DFT results

LuGaSn₂ (space group No. 129)
functional: r2SCAN+D3(BJ)
remark: doubtful: it includes the strain energy of another functional's geometry
formation enthalpy: -0.36 eV atom⁻¹

AuSbO₂ (space group No. 166)
functional: MS1
formation enthalpy: -0.54 eV atom⁻¹

Hf2Ga3 (space group P-1)
functional: r²SCAN
formation enthalpy: -0.34 eV atom⁻¹

Ni₁₂SnSi₃ (space group No. 123)
functional: BEEF-vdW
formation enthalpy: -0.36 eV atom⁻¹